## VSn4Se10 [C2/m], sheet, 1 layer
HSE06+D3(BJ) results
maximum local spin moment: 1.739 μ_B

## CaTlI3 [#11], two-dimensional structure, thickness of 4 layers
SOGGA results
electron affinity χ: 2.8 eV

## BaMgZn2Al2 [#164], Zn_i^0 center, 24 atoms per supercell, pure elements as reference
N12 results
defect formation energy: 0.7 eV

## NbW2B6 [#166]
PET-OMAD-S (machine-learned potential) results
transverse sound velocity v_t of the polycrystalline aggregate: 3.826 km/s
Debye temperature (elastic): 613.0 K